With harmonic transition-state theory on optB88-vdW//rev-vdW-DF2, we obtain for the reaction MoCp(CO)2(NO)* → MoCp(CO)2* + NO* on Mo(110) precovered with 9.1 CO per nm² (1.75 nm² cell) (remark: the same calculation in rev-vdW-DF2 missed its lab check on clean surfaces' barriers; the barrier may be too high, as the path starts above the reactants' lowest state; the saddle has no imaginary mode on a rigid slab; a lower path, on which other bonds change too, may exist; any barrier to entering the layer is left out; may be too fast, as any rise to the separated fragments isn't counted) a log10 of the reactive sticking coefficient at 300 °C, neglecting site blocking by the layer of 0.0.

Calculations on the reaction Ru(C6H6)(tmm)* → Ru(cyclo[CCHCHCHCHCH])(tmm)* + H* on Ru(0001) precovered with 10.1 H per nm² (1.59 nm² cell, tmm: trimethylenemethane) with harmonic transition-state theory on r2SCAN+rVV10//rev-vdW-DF2 (remark: the same calculation in rev-vdW-DF2 missed its lab check on clean surfaces' barriers; the barrier may be too high, as the path starts above the reactants' lowest state; the search may have missed a lower arrangement of the layer; any barrier to entering the layer is left out; may be too fast, as any rise to the separated fragments isn't counted) yield a log10 of the reactive sticking coefficient at 300 °C, neglecting site blocking by the layer of 0.0.

With harmonic transition-state theory on r2SCAN+rVV10//rev-vdW-DF2, we obtain for the reaction Ir(cod)(Cp)* → Ir(cyclo[CCH2CH2CHCHCH2CH2CH])(Cp)* + H* on Ir(111) precovered with 7.4 O per nm² (1.61 nm² cell, cod: 1,5-cyclooctadiene) (remark: the same calculation in rev-vdW-DF2 missed its lab check on clean surfaces' barriers; the barrier may be too high, as the path starts above the reactants' lowest state; any barrier to entering the layer is left out; may be too fast, as any rise to the separated fragments isn't counted) a log10 of the reactive sticking coefficient at 300 °C, neglecting site blocking by the layer of -0.1.